Simulation summary

Task: estimate the PBE0-D3(BJ) result for gaseous S(NEtMe)2.
Answer: dipole moment μ 2.21 D, HOMO level -6.21 eV, calculated HOMO–LUMO gap 5.97 eV, E_ZPE 585.4 kJ/mol, S°(298 K) 453 J/(mol K) and harmonic frequency of the strongest IR band 2991 cm-1

Task: estimate the ωB97M-V without VV10//ωB97X-D3(BJ) result for gaseous Si(nPr)(OMe) (name: methoxo(propyl)silicon).
Answer: permanent dipole moment 0.74 D

Q: What does scalar-relativistic r2SCAN give for an isolated pair of neutral Sr and Xe atoms (lowest electronic state found, positive if the Xe end is positive)?
A: The dipole moment μ at an interatomic distance of 1.4 Å is 0.39 D, the dipole moment μ at an interatomic distance of 1.5 Å is -0.65 D, the dipole moment μ at an interatomic distance of 1.6 Å is -1.44 D, the dipole moment μ at an interatomic distance of 1.8 Å is -0.92 D, the dipole moment μ at an interatomic distance of 2 Å is 0.08 D and the dipole moment μ at an interatomic distance of 2.2 Å is 1.34 D.

Task: estimate the rev-vdW-DF2 result for gaseous Al2(C2H7N2)2(Me)4 (C2H7N2 has SMILES CN(C)[NH-]) (from the crystal with space group P-1, 1 formula unit per primitive cell, hypothetical packing copied from the Ga analogue).
Answer: permanent dipole moment 0.00 D, lowest harmonic vibrational frequency 3 cm-1, average length of the Al–C bonds 1.972 Å and average length of the Al–N bonds 1.987 Å

Task: estimate the ωB97M-V without VV10//ωB97X-D3(BJ) result for gaseous Al(EtCp)Me2 (name: (ethylcyclopentadienyl)dimethylaluminium).
Answer: permanent dipole moment 1.34 D

Q: What does PBE0-D3(BJ) give for gaseous Ir(MeCp)(cod) (cod: 1,5-cyclooctadiene)?
A: The dipole moment μ is 1.29 D, the HOMO level is -5.58 eV, the calculated HOMO–LUMO gap is 5.38 eV, the E_ZPE is 775.9 kJ/mol, the S°(298 K) is 486 J/(mol K) and the harmonic frequency of the strongest IR band is 3008 cm-1.

Q: What does PBE0-D3(BJ) give for gaseous CoCl(CO)4 (remark: a ground state's spin is unsure)?
A: The dipole moment μ is 3.33 D, the HOMO level is -7.60 eV, the calculated HOMO–LUMO gap is 5.22 eV, the E_ZPE is 91.6 kJ/mol, the S°(298 K) is 434 J/(mol K) and the harmonic frequency of the strongest IR band is 2168 cm-1.

Task: estimate the PBE0-D3(BJ) result for gaseous [InH2(OEt)]2.
Answer: dipole moment μ 0.04 D, HOMO level -7.47 eV, calculated HOMO–LUMO gap 6.84 eV, E_ZPE 435.3 kJ/mol, S°(298 K) 498 J/(mol K) and harmonic frequency of the strongest IR band 1842 cm-1

Task: estimate the PBE0-D3(BJ) result for gaseous SiMe3.
Answer: dipole moment μ 0.73 D, HOMO level -5.20 eV, calculated HOMO–LUMO gap 3.71 eV, E_ZPE 287.4 kJ/mol, S°(298 K) 337 J/(mol K) and harmonic frequency of the strongest IR band 860 cm-1

Task: estimate the ωB97M-V without VV10//ωB97X-D3(BJ) result for gaseous ZnEt(NiPr2) (name: (diisopropylamido)(ethyl)zinc).
Answer: permanent dipole moment 0.25 D

Task: estimate the ωB97M-V without VV10//ωB97X-D3(BJ) result for gaseous AlHCl (name: chlorohydridoaluminium).
Answer: permanent dipole moment 1.67 D

Q: What does ωB97X-D3(BJ) give for gaseous PtClI(CO)2?
A: The total dipole moment is 4.95 D.

Task: estimate the ωB97X-D3(BJ) result for gaseous Si(NH2)3(cyclo[C(CH3)CHCHCHCH]).
Answer: total dipole moment 1.09 D

Task: estimate the PBE0-D3(BJ) result for gaseous SnMe3(NH2).
Answer: dipole moment μ 1.19 D, HOMO level -6.73 eV, calculated HOMO–LUMO gap 6.27 eV, E_ZPE 348.6 kJ/mol, S°(298 K) 420 J/(mol K) and harmonic frequency of the strongest IR band 532 cm-1

Q: What does rev-vdW-DF2 give for gaseous In(C6H13O)3(C7H10N2) (C6H13O has SMILES CCC(C)([O-])CC, C7H10N2 has SMILES CN(C)c1ccncc1) (from the crystal with space group P21/c, 4 formula units per primitive cell)?
A: The permanent dipole moment is 10.32 D, the average length of the In–O bonds is 2.043 Å and the average length of the In–N bonds is 2.274 Å.

Q: What does ωB97M-V without VV10//ωB97X-D3(BJ) give for gaseous C2F5Cl (name: chloropentafluoroethane)?
A: The permanent dipole moment is 0.59 D and the mean electronic polarisability at zero frequency is 6.70 Å^3.

Task: estimate the PBE0-D3(BJ) result for gaseous Ti(NHtBu)(NMe2)3.
Answer: dipole moment μ 0.35 D, HOMO level -5.78 eV, calculated HOMO–LUMO gap 5.41 eV, E_ZPE 1004.3 kJ/mol, S°(298 K) 652 J/(mol K) and harmonic frequency of the strongest IR band 2963 cm-1

Task: estimate the PBE0-D3(BJ) result for gaseous Ru(tmm)(CO)3 (tmm: trimethylenemethane).
Answer: total dipole moment 1.61 D, HOMO energy -7.58 eV, calculated HOMO-LUMO gap 6.75 eV, ZPVE 299.6 kJ/mol and S°(298 K) 428 J/(mol K)

Task: estimate the PBE0-D3(BJ) result for gaseous BMe2(iBu).
Answer: dipole moment μ 0.19 D, HOMO level -8.05 eV, calculated HOMO–LUMO gap 7.80 eV, E_ZPE 521.0 kJ/mol, S°(298 K) 409 J/(mol K) and harmonic frequency of the strongest IR band 1331 cm-1

Q: What does ωB97M-V without VV10//ωB97X-D3(BJ) give for gaseous PH2(OSiMe3) (name: (trimethylsiloxy)phosphine)?
A: The permanent dipole moment is 1.77 D.

Task: estimate the ωB97X-D3(BJ) result for gaseous WH2(CH3)Cp.
Answer: total dipole moment 2.16 D

Q: What does PBE0-D3(BJ) give for gaseous CH3Cl?
A: The dipole moment μ is 1.90 D, the HOMO level is -8.47 eV, the calculated HOMO–LUMO gap is 8.24 eV, the E_ZPE is 99.3 kJ/mol, the S°(298 K) is 234 J/(mol K) and the harmonic frequency of the strongest IR band is 755 cm-1.

Task: estimate the ωB97M-V without VV10//ωB97X-D3(BJ) result for gaseous SeS2 (name: selenium disulfide) (remark: spin-contaminated).
Answer: permanent dipole moment 1.25 D

Task: estimate the PBE0-D3(BJ) result for gaseous Rh(thd)(CO)2 (thd: 2,2,6,6-tetramethyl-3,5-heptanedionato).
Answer: dipole moment μ 3.14 D, HOMO level -6.80 eV, calculated HOMO–LUMO gap 5.41 eV, E_ZPE 789.2 kJ/mol, S°(298 K) 606 J/(mol K) and harmonic frequency of the strongest IR band 2111 cm-1